DFT results

clean Si(001)-2x1, reaction C2H2(g) → C2H2* (addition to dangling bonds; one C atom bonds to each site) at the two atoms of one dimer (bare Si and bare Si), surface cell area 2.36 nm² by r2SCAN+rVV10 (remark: not checked against measurements; one of the step's bonds has already formed) => adsorption energy before reaction (negative if bound) -0.73 eV